Computed values

a mean-field microkinetic model on optB88-vdW//rev-vdW-DF2 (worse than guessing on published processes) run on thermal ALD of rhodium films on Rh(111) from Rh(CH2CHCH2)(CO)2, with (CH3)2NNH2 as the second reactant, doses: 10 Pa for 2 s then 100 Pa for 10 s, with 5 s purges (remark: this model missed its lab check; the model has no sink for the precursor's carbon, so any that stays limits growth; self-limited growth, with solid C favoured) finished: net Rh atom uptake per ALD cycle at 200 °C = 3.0 atoms/nm²
PBEsol run on tetragonal (P42/nmc) HfO2 with Eu on 12.5% of the cation sites and compensating vacancies on 3.12% of the O sites, stress-free, one quasi-random Hf28Eu4O62 cell (remark: not checked against measurements; the tetragonal cell is distorted, and is tetragonal only on average) finished: ⟨ε_∞⟩ = 5.05
r2SCAN+rVV10 run on SiMe3F adsorbed on bare W(110), coverage 0.88 per nm², intact (remark: this method missed its lab check) finished: ΔE_ads (negative means binding) = -0.70 eV
r2SCAN run on orthorhombic Si2CN4 in #41, In_Si finished: number of unpaired electrons (q = 0) = 1, number of unpaired electrons (q = -1) = 0.0, number of unpaired electrons (q = -3) = 0.0